When V₂CrFeLiCsO₉ [P2₁/m] (double counting: following, kelvin: 600) is calculated with PBEsol+DMFT at 600 K, the magnetic ions' share of the states at the poorer edge of the gap by DMFT, taken as 0 if there is no gap or a wide band sets it is 2 %.
We ran r2SCAN+DMFT at 600 K on Ti₃MgO₆ [Ia3̄] (double counting: following, bands: r2scan, kelvin: 600) and found that its magnetic ions' share of the states at the poorer edge of the gap by DMFT, taken as 0 if there is no gap or a wide band sets it is 0.00 %.